At the transition-state theory on rev-vdW-DF2//r²SCAN+rVV10 (no better than guessing on published processes) level, the initial uptake of MoCl5 after the inhibitor pyrrole (100 Pa; a full layer wherever it stays) on bare W(110) surface versus an amorphous Si3N4 surface with 4.3 NH2 per nm² and 4.3 NH per nm² (precursor at 10 Pa) (remark: this method missed its lab check on sticking probabilities; first steps on ideal surfaces, not a film's selectivity; one patch of a glass that a learned potential made; the slab has a lower form; this approach missed its lab check on selectivity; uptake on Si3N4 is rough; uptake on W(110) is rough) shows a log10(R_W(110)/R_Si3N4) for uptake at 250 °C of 0.0.